Simulation summary

r2SCAN+rVV10 gives AsS2 (space group P-3m1) a V/N of 20.0 Å^3/atom.